{"compound": "cubic Be3HgTe4 (beryllium mercury telluride)", "space_group": "P-43m", "method": "HSE06", "electron effective mass [m₀]": 0.17}
{"compound": "Cd4S2TeSe", "space_group": "I-4", "method": "revTPSS", "electron effective mass [m₀]": 0.09}